Computed values

Crystal	Case	Theory	Remark	Energy relative to the bulk hexagonal (P-3m1) phase and free H2O at 0 K [meV per cation]
a free-standing (10-11) film of 6 cation layers cut from hexagonal (P-3m1) La2O3	indexed on a 3.9 × 3.9 × 6.1 Å cell, 2×1 cell, with 3 H2O taken up on each face per 55 Å² cell	r²SCAN+rVV10	not checked against measurements	-87.4